Simulation summary

With scalar-relativistic ωB97M-V, we obtain for a neutral Ba atom interacting with a neutral La atom in vacuum (lowest electronic state found, relative to the separate atoms) (remark: not checked against measurements) an interaction potential at an internuclear distance of 0.8 Å of 797.3 eV, an interaction potential at an internuclear distance of 0.9 Å of 511.5 eV, an interaction potential at an internuclear distance of 1 Å of 341.6 eV, an interaction potential at an internuclear distance of 1.1 Å of 237.2 eV, an interaction potential at an internuclear distance of 1.2 Å of 168.6 eV and an interaction potential at an internuclear distance of 1.3 Å of 121.1 eV.
With r²SCAN+rVV10//rev-vdW-DF2, we obtain for the bond-breaking step HCOOH* → HCOO* + H* on fluorine-precovered molybdenum (110), 10.7 F nm⁻² (1.12 nm² cell) (remark: the same calculation in rev-vdW-DF2 missed its lab check on clean surfaces' barriers; the layer has a lower arrangement that the search missed; the barrier may be too high, as the path starts above the reactants' lowest state; any barrier to entering the layer is left out) a transition-state energy relative to the gas-phase reactant of -0.75 eV.
Calculations on the gas-phase insertion WBr5 + SiH2 → W(SiH2Br)Br4 with ωB97X-D3(BJ) (remark: the bond is only partly broken in the product) yield a S(products) − S(reactants) at 298 K and 1 bar of -167.3 J/(mol K) and a zero-point energy correction to the reaction enthalpy of 17.7 kJ/mol.
With r²SCAN+rVV10, we obtain for an O atom (in C8H11O2Si; bonded to C and Si; accepting an H bond from O; one of 2 alike) of the adsorbed product of the step O-H* + SiPh(OMe)3 → O-SiPh(OMe)2* + MeOH on low-cristobalite SiO₂ (101) facet terminated by single silanols at 4.9/nm² (coverage 0.61 per nm²) (remark: the product may have lower forms) a length of the O–C bond of 1.44 Å, a length of the O–Si bond of 1.64 Å, a H-bond distance as acceptor, measured to the H on the donor O of 1.87 Å and a perpendicular height above the outermost heavy atom of the adsorbate-free substrate of 1.5 Å.
With transition-state theory on optB88-vdW//r²SCAN+rVV10, we obtain for the reaction [C2H5S]* + HfCp(NMe2)3 → NMe2* + [C2H5S]Hf(C5H5)(NMe2)2 (HfCp(NMe2)3 = (cyclopentadienyl)tris(dimethylamido)hafnium) at a full inhibitor layer of ethanethiol (bound by EtSH → C2H5S* + ½ H2; 6.1 per nm²), less one molecule per cell, on clean (110) facet of W (1.48 nm² cell, gas at 10 Pa) (remark: not checked against measurements; from a constrained structure, not a true saddle; the final products' energy is unknown; with estimated vibrations) a log10(r_net / s⁻¹) per site at 150 °C, competing reactions neglected of -24.6, a log10(r_net / s⁻¹) per site at 250 °C, competing reactions neglected of -21.3 and a log10(r_net / s⁻¹) per site at 350 °C, competing reactions neglected of -19.0.
With r²SCAN with HSE06 band edges, we obtain for C on Si's site in β-MoSi2 [P6222] (remark: an unsure finite-size correction; a charge may not be stable; this method missed its lab check) a (-2/-4) charge transition level above the VBM of 0.40 eV and a (-2/-4) charge transition level below the CBM of 0.14 eV.
With scalar-relativistic Hartree-Fock, we obtain for a neutral Sr atom interacting with a neutral Ba atom in vacuum (lowest electronic state found, head-on collision, by centre-of-mass energy) (remark: not checked against measurements) a minimum internuclear distance at a collision energy of 1000 eV of 0.707 Å and a minimum internuclear distance at a collision energy of 3000 eV of 0.500 Å.
With PBEsol on r²SCAN geometries, we obtain for slip by 1/6[11-2] on (111) in ZnS [F-43m] (in the glide set, with 10×10²⁰ free electrons per cm³) (remark: not checked against measurements) an unstable stacking fault energy γ_usf with relaxation only normal to the slip plane of 792 mJ/m² and a γ-surface energy at the full slip vector, atoms relaxed only perpendicular to the slip plane of 21.4 mJ/m².
Calculations on a freestanding HfO₂ membrane with (-111) faces and 5 cation layers, derived from the monoclinic P21/c polymorph (with 3 HCl taken up on each face per 44 Å² cell) with PBEsol on r²SCAN+rVV10 geometries (remark: not checked against measurements) yield a surface energy σ (mean of both faces, relative to the crystal and free HCl at 0 K) of -0.28 J/m², an E_rel w.r.t. monoclinic P21/c bulk and HCl(g) at 0 K of -76.5 meV per cation and a mean HCl uptake energy per molecule, relative to the adsorbate-free film (negative if downhill) of -1.323 eV.
Calculations on gaseous Ti(SiMe3)Cl3⁻ (doublet, anion of: trichloro(trimethylsilyl)titanium) with ωB97X-D3(BJ) yield a ZPE of 3.114 eV.
With DFT (PBEsol), we obtain for wurtzite Al₀.₇₅Sc₀.₂₅N alloyed with Ca and Hf at 4.17% and 4.17% of the cation sites, respectively (stress-free, one quasi-random Al32Sc12Hf2Ca2N48 cell, single domain) (remark: not checked against measurements) a 33 component of the piezoelectric stress tensor e of 2.45 C/m2, a 31 component of the piezoelectric stress tensor e of -0.74 C/m2, a 15 component of the piezoelectric stress tensor e of -0.30 C/m2 and an e31,f of -2.28 C/m2.
With DD-PBE0, we obtain for interstitial H in amorphous In-Ga-Zn-O with an In:Ga:Zn atomic ratio of 1:3:6 (Fermi level at the conduction band minimum, against ½H2) (remark: a learned potential made the glass; not checked against measurements; some of its traps are shallow in r2SCAN, and may ionise in a larger cell) a standard deviation of the formation energy over sites, charge state -1 of 0.44 eV.
Calculations on tris(acetylacetonato)ruthenium adsorbed on amorphous WO₃ with an OH density of 4.1 nm⁻², as a model of native W oxide (1.46 nm² cell) with rev-vdW-DF2//r²SCAN+rVV10 (remark: not checked against measurements; one patch of a glass that a learned potential made) yield an adsorption energy of the intact molecule, negative when bound of -1.32 eV.
Calculations on the nitrogen-on-oxygen substitutional defect in InGaZnO₄ (amorphous) (charge -1, as a nitride ion, with N bonded to In at 2.06 Å, In at 2.08 Å, In at 2.13 Å, In at 2.37 Å) with r2SCAN meta-GGA (remark: a learned potential made the glass) yield a largest harmonic vibrational wavenumber with only the defect atoms free to move of 663 cm^-1 and a q_Bader of that N of -1.50 e.
With HSE06 hybrid DFT, we obtain for an adatom of Au on the S face on free-standing monolayer MoSSe (Janus 2H) (remark: such sites, shapes and spins missed their lab check) a total magnetic moment (spin only) in charge state +1 of 0.0 Bohr magnetons, a nearest-neighbour Au–S distance in charge state +1 of 2.25 Å, a h_Au above the outer atomic plane (q = +1) of 2.20 Å, a Bader charge on Au (q = +1) of 0.34 e, a total magnetic moment (spin only) in charge state 0 of 1 Bohr magnetons and a nearest-neighbour Au–S distance in charge state 0 of 2.37 Å.
With ωB97X-D3(BJ), we obtain for the transition state of the gas-phase reaction MoCl5 + Si(OCH3)(OSiH3)3 → Mo(OSi(OSiH3)3)Cl4 + CH3Cl (doublet path; second reactant: a molecular model of a methoxy group; surface modeled: silica) an incipient C–Cl bond distance of 2.57 Å and a MBO(C···Cl) for the bond being formed of 0.35.
With harmonic transition-state theory on optB88-vdW//rev-vdW-DF2, we obtain for the elementary step CH₃C(CH)CH₃* + * → CH₃C(C)CH₃* + H* on Ni(111) (remark: the same calculation in rev-vdW-DF2 missed its lab check on barriers) a log10 of the forward rate constant in s⁻¹ at 200 °C of 11.1, a log10 of the forward rate constant in s⁻¹ at 300 °C of 11.6, a log10 of the forward rate constant in s⁻¹ at 400 °C of 11.9 and a log10 of the reverse reaction rate per site in s⁻¹ at unit coverages and 300 °C of 7.0.
Calculations on an O atom (bonded to 1 H at 1.04 Å, 1 C at 1.53 Å and 1 Si at 1.79 Å; bonded to the added H; 0.3 Å into the amorphous SiO2 from the interface) at interstitial H (charge +1; 0.5 Å into the amorphous SiO2 from the interface) in a stack of SiO₂/4H-SiC(1-100) interface with PBEsol ΔSCF on HSE06 geometries (remark: atoms' shifts narrowly missed their lab check; one small model of the interface) yield a ΔE_B(O 1s) referenced to the average line position inside the a-SiO₂ layer without the defect of 2.18 eV, an initial-state contribution to the O 1s core-level shift relative to the mean line position inside defect-free amorphous SiO₂ of 3.15 eV and an O 1s CLS, screening part (ref. mean line inside defect-free a-SiO₂) of -0.97 eV.
Calculations on GaN (wurtzite), Sb content 25% of cation sites (stress-free, one quasi-random Ga36Sb12N48 cell, uniform polarization reversal through the layered hexagonal structure) with r²SCAN+rVV10 (remark: an electronic state is unsure) yield a mean anion shift relative to the cation sublattice of 1.357 Å and a path-averaged dynamical charge of the anion of -2.87 e.
With TASK on r²SCAN geometries, we obtain for 4H-SiC (P63mc) with B on 6.25% of the Si sites (3.0×10²¹ cm⁻³) (periodic array of neutral dopants, site beside 4 C (hexagonal), at the undoped r2SCAN lattice, site symmetry 3m, no spin-orbit coupling) (remark: the same calculation in HSE06 missed its lab check; another form is close in energy, and other methods may prefer it) an optical effective mass along c of the undoped host in the rigid-band approximation at the same hole concentration of 1.02 m0 and a conductivity effective mass perpendicular to c for the undoped host with rigid bands at the same hole concentration of 1.11 m0.
With rev-vdW-DF2, we obtain for the dissociation of adsorbed CO₂ into adsorbed CO and O on O-precovered Ru(10-15) (8.9 O atoms per nm²) (1.35 nm² cell) (remark: this method missed its lab check on clean surfaces' barriers; the barrier may be too high, as the path starts above the reactants' lowest state; the layer rearranges into a higher form than its reference, and a lower one may exist; the search may have missed a lower arrangement of the layer) a transition-state energy relative to the adsorbed reactant of 0.98 eV and a transition-state energy relative to the gas-phase reactant of 0.64 eV.
With r2SCAN meta-GGA, we obtain for a suspended (111)-oriented film, 1.76 nm in thickness, of Rh [Fm-3m, cubic] (8 atomic layers, with 8 N atoms/nm² adsorbed in an ordered layer on the top face, 300 K, current along [10-1], by projection on atomic spheres) (remark: magnetic here, unlike the bulk, perhaps spuriously; functionals differ widely on its moments; the adsorbed layer is unstable against desorbing as molecules) a ballistic conductance projected onto layer 6 from the top, normalized to the total of 11.4 %, a ballistic conductance projected onto layer 7 from the top, normalized to the total of 13.4 % and a ballistic conductance projected onto layer 8 from the top, normalized to the total of 14.2 %.
Calculations on cleavage of hydrogen from surface-bound SiH₃, with SiH₂ and H both staying adsorbed, on C54-TiSi₂(111) terminated by silicon with r²SCAN+rVV10//rev-vdW-DF2 (remark: the same calculation in rev-vdW-DF2 missed its lab check) yield a transition-state energy relative to the adsorbed reactant of 0.26 eV.
Calculations on an acac adlayer on Al/Sc-terminated Al₃Sc(111) (1.16 nm² cell, acac: acetylacetonate) with rev-vdW-DF2 yield a work function Φ at 0.9 nm⁻² of 3.80 eV, a mean Bader partial charge summed over each adsorbate, at 0.9 adsorbates per square nanometer of -2.33 e, a work function Φ at 1.7 nm⁻² of 3.61 eV, a mean Bader partial charge summed over each adsorbate, at 1.7 adsorbates per square nanometer of -2.34 e, a work function Φ at 2.6 nm⁻² of 3.42 eV and a mean Bader partial charge summed over each adsorbate, at 2.6 adsorbates per square nanometer of -2.32 e.